Y$_2$Au$_2$Ga (Cmmm) | GGA-PBEsol | formation energy: -0.78 eV/atom